Simulation summary

[r2SCAN ΔSCF on r2SCAN+rVV10 geometries] Ru(0001), with a quarter layer of O in hcp hollows (2×2), surface Ru atom (bonded to 9 Ru, and to Cl of the adsorbate; 1.2 Å below the adsorbate-free surface's top heavy atom; one of 3 alike) beside reacted InCl3 (split into In (on Ru) and 3 × Cl (on Ru)), coverage 0.99 per nm² (remark: its lab check passed, but had no case like this; other products may be lower): core-level Ru 3d5/2 binding energy (from the Fermi level, calibrated to one measured line) = 279.74 eV, core-level Ru 3d5/2 binding-energy shift (relative to the substrate's own line) = -0.25 eV, initial-state part of the Ru 3d5/2 shift (relative to the substrate's own line) = -0.21 eV, final-state (screening) part of the Ru 3d5/2 shift (relative to the substrate's own line) = -0.04 eV